PBEsol gives ordered Sn0.5Si0.5O2 in P2 a harmonic mean of the directional hole effective masses of 5.327 mₑ.
GFN1-xTB (tight binding) gives GeSi2 in P-3m1 (biaxial ε∥ = +1%, (0001) plane) a harmonic mean of the directional hole effective masses of 0.303 mₑ, a strain energy of 2.286 meV per atom and an average in-plane stress (tensile positive) of 1.587 GPa.
rev-vdW-DF2 predicts that B7GaN8 in Imm2 has a harmonic mean of the directional hole effective masses of 0.806 mₑ.
r2SCAN predicts that MgZn2O3 in Imm2 (at 15 GPa) (remark: doubtful) has a harmonic mean of the directional hole effective masses of 0.828 mₑ.
PBEsol predicts that GeO6Si2 in C222 (ε = +3% along [001], all other strain components zero) (remark: doubtful) has a harmonic mean of the directional hole effective masses of 2.704 mₑ.
LDA gives Hf3O8Sn in P3m1 a harmonic mean of the directional hole effective masses of 1.661 mₑ.
LDA gives Ga3AlP4 in P3m1 (+1% uniaxial strain along [0001]) a harmonic mean of the directional hole effective masses of 0.275 mₑ, a strain energy of 1.079 meV per atom and an applied uniaxial stress (σ > 0 for tension) of 1.727 GPa.
PBEsol predicts that Al2LaLuO6 in P4/mmm (remark: doubtful) has a harmonic mean of the directional hole effective masses of 0.843 mₑ.
PBE+D3(BJ) gives OZn in R-3m (remark: doubtful) a harmonic mean of the directional hole effective masses of 0.779 mₑ. In experiments on OZn (wurtzite, P63mc), the hole mass is 0.59 m_e (single value).
vdW-DF gives MgZn5O6 in P3m1 (+1.6% biaxial strain in the (10-10) plane, other dimensions held) (remark: doubtful: the differences between the cells may be largely numerical noise or rounding) a harmonic mean of the directional hole effective masses of 0.698 mₑ.
PBEsol gives ordered Ba0.5Sr0.5TiO3 in Pm (biaxial ε∥ = -1.6%, (100) plane) (remark: doubtful) a harmonic mean of the directional hole effective masses of 1.148 mₑ.
TPSS predicts that HfSnSSe3 in P3m1 (-1% biaxial strain in the (0001) plane) (remark: doubtful: the gap is so narrow that the bands may be inverted) has a harmonic mean of the directional hole effective masses of 0.266 mₑ.
PBE predicts that ordered ZnSn0.5Ge0.5O3 in R3 (biaxial ε∥ = +1.5%, (0001) plane) has a harmonic mean of the directional hole effective masses of 2.809 mₑ, a strain energy of 5.227 meV per atom and an average in-plane stress (tensile positive) of 5.201 GPa.
LDA gives TiSi7C8 in P3m1 (-4.5% biaxial strain in the (0001) plane, other dimensions held) a harmonic mean of the directional hole effective masses of 0.879 mₑ, a strain energy of 87.48 meV per atom and an average in-plane stress (tensile positive) of -32.32 GPa.
PBEsol predicts that Ga3Al2N5 in R3m (+0.75% biaxial strain in the (0001) plane) has a harmonic mean of the directional hole effective masses of 0.539 mₑ, a strain energy of 1.736 meV per atom and an average in-plane stress (tensile positive) of 3.420 GPa.
PBEsol predicts that defect chalcopyrite Al2CdS4 in I-4 (under biaxial strain of +2.4% in the (110) plane, other dimensions fixed) (remark: doubtful) has a harmonic mean of the directional hole effective masses of 1.466 mₑ.